1. clean NiAl(110) surface, Si atom (in H7NSi3; bonded to 2 H and N, and to 2 Ni and Al of the surface) of reacted trisilylamine (split into H7NSi3 (on Al and Ni) and 2 × H (on Ni)), adsorbed at a surface density of 1.08 × 10¹⁴ per cm²: RPBE ΔSCF on r2SCAN+rVV10 geometries (remark: its lab check passed, but had no case like this; other products may be lower) core-level Si 2p3/2 binding energy (from the Fermi level, calibrated to one measured line) 100.31 eV
2. bare TiSi₂ (001) substrate (C54 phase), surface Si atom (bonded to Si and Ti, and to 2 O of the adsorbate; 0.4 Å above the adsorbate-free surface's top heavy atom) beside reacted O2 (split into 2 × O (on Si and Ti)), adsorbed at a surface density of 0.64 × 10¹⁴ per cm²: r2SCAN ΔSCF on r2SCAN+rVV10 geometries (remark: its lab check passed, but had no case like this; the thin slab distorts; the surface is metastable, as it has a lower form; other products may be lower) core-level Si 2p3/2 binding energy (from the Fermi level, calibrated to one measured line) 100.42 eV, core-level Si 2p3/2 binding-energy shift (relative to the substrate's own line) 1.44 eV, initial-state part of the Si 2p3/2 shift (relative to the substrate's own line) 0.99 eV, final-state (screening) part of the Si 2p3/2 shift (relative to the substrate's own line) 0.45 eV
3. bare Si(100), with buckled dimers (p(2×2)), Si atom (bonded to 3 H and N) of intact adsorbed SiH3(NiPr2), coverage 0.85 per nm²: HSE06 ΔSCF on r2SCAN+rVV10 geometries (remark: its lab check passed, but had no case like this; at best metastable, as a reacted form is lower) core-level Si 2p3/2 binding energy (from the vacuum level of the adsorbate-free surface, calibrated to one measured line) 106.51 eV, core-level Si 2p3/2 binding-energy shift (relative to the substrate's own line) 2.22 eV
4. clean Si-Co-Si trilayer-terminated CoSi₂(111), surface Si atom (bonded to 3 Co and 2 Si, and to C of the adsorbate; level with the adsorbate-free surface's top heavy atom; one of 2 alike) beside intact adsorbed thiophene, adsorbed at a surface density of 0.91 × 10¹⁴ per cm²: PBEsol ΔSCF on r2SCAN+rVV10 geometries (remark: its lab check passed, but had no case like this) core-level Si 2p3/2 binding energy (from the Fermi level, calibrated to one measured line) 99.43 eV, core-level Si 2p3/2 binding-energy shift (relative to the substrate's own line) -0.15 eV
5. amorphous SiO2 with 4.1 Si-CH3 per nm², surface Si atom (bonded to 2 O and C, and to I of the adsorbate; 1.8 Å below the adsorbate-free surface's top heavy atom) beside reacted HfI4 (split into HfI3 (on O) and I (on Si)), coverage 0.69 per nm²: r2SCAN ΔSCF on r2SCAN+rVV10 geometries (remark: its lab check passed, but had no case like this; one small patch, and a learned potential made the glass; other products may be lower) core-level Si 2p3/2 binding energy (from the vacuum level of the adsorbate-free surface, calibrated to one measured line) 107.18 eV, core-level Si 2p3/2 binding-energy shift (relative to the substrate's own line) -0.91 eV, initial-state part of the Si 2p3/2 shift (relative to the substrate's own line) -0.29 eV, final-state (screening) part of the Si 2p3/2 shift (relative to the substrate's own line) -0.62 eV
6. NiSi(010) (clean surface, Pnma indexing, b = shortest axis), surface Si atom (bonded to 4 Ni, and to Ga of the adsorbate; 0.1 Å above the adsorbate-free surface's top heavy atom) beside reacted GaMe3 (split into CH3Ga (on Ni and Si) and 2 × CH3 (on Si)), adsorbed at a surface density of 0.89 × 10¹⁴ per cm²: PBEsol ΔSCF on r2SCAN+rVV10 geometries (remark: its lab check passed, but had no case like this; the thin slab distorts; the surface is metastable, as it has a lower form; other products may be lower) core-level Si 2p3/2 binding energy (from the Fermi level, calibrated to one measured line) 99.23 eV, core-level Si 2p3/2 binding-energy shift (relative to the substrate's own line) -0.54 eV
7. Ru(0001)-p(2×2)-O (θ = 1/4, hcp sites), Si atom (in C4H12N2Si; bonded to 2 N, and to O and Ru of the surface) of reacted SiH2(NMe2)2 (split into C4H12N2Si (on O and Ru) and 2 × H (on Ru)), adsorbed at a surface density of 0.99 × 10¹⁴ per cm²: r2SCAN ΔSCF on r2SCAN+rVV10 geometries (remark: its lab check passed, but had no case like this; other products may be lower) core-level Si 2p3/2 binding energy (from the Fermi level, calibrated to one measured line) 100.44 eV
8. amorphous InGaZnO₄ with 6.9 OH groups/nm², Si atom (bonded to 3 H and N; one of 2 alike) of intact adsorbed trisilylamine, adsorbed at a surface density of 0.86 × 10¹⁴ per cm²: PBEsol ΔSCF on r2SCAN+rVV10 geometries (remark: its lab check passed, but had no case like this; one small patch, and a learned potential made the glass; the surface is metastable, as it has a lower form; at best metastable, as a reacted form is lower) core-level Si 2p3/2 binding energy (from the vacuum level of the adsorbate-free surface, calibrated to one measured line) 105.73 eV